First-principles data

At the r2SCAN level, tetragonal GeScTb in I4/mmm shows a D_calc of 6.57 g/cc, a formation energy with respect to competing phases of -30 meV atom⁻¹ and a D(EF) of 0.54 per eV per atom.